Calculated properties

Q: What does kinetic Monte Carlo on BEEF-vdW (VASP) give for oxygen on Ir(111), after 100 L of O2 at 300 K?
A: The O coverage is 0.55 ML.